## antipolar orthorhombic (Pbca) ZrO2 with Ba on 3.12% of the cation sites and compensating vacancies on 1.56% of the O sites, clamped to the polar phase's (111) plane at -3% biaxial strain, in its own lowest orientation, one quasi-random Zr31BaO63 cell
PBEsol results
remark: not checked against measurements
energy above the polar Pca2_1 film: -30.0 meV per formula unit

## vacancy-compensated Ga-doped Hf0.5Zr0.5O2 (monoclinic, P21/c) with 6.25% Ga on cation sites and 1.56% vacancies on O sites, Hf15Zr15Ga2O63 SQS supercell, one configuration, matched to the polar phase's (001) plane at -1% biaxial strain, own lowest-energy orientation
r2SCAN+rVV10 results
remark: not checked against measurements
energy above the polar Pca2_1 film: -25.1 meV per formula unit